Computed values

reaction of adsorbed Si2H6 with adsorbed F to give adsorbed SiH3SiH2 and adsorbed HF on Ir(211) pre-covered with 12.8 F atoms per nm², surface cell area 1.09 nm² / RPBE//rev-vdW-DF2 (remark: not checked against measurements; the layer rearranges into a higher form than its reference, and a lower one may exist; a pose with a barely broken bond is lower; an adsorbed state may be short-lived; it may split as it lands; an adsorbate has partly split) / surface reaction energy ΔE, each adsorbate in its own cell -0.83 eV